* Al2 As1 B1 Ga3 Sb5 in Cm: RPBE (remark: doubtful: it includes the strain energy of another functional's geometry) energy of mixing from Ga3Al3AsSb5 and Ga3B3AsSb5 in the P1 structure 14.44 meV/atom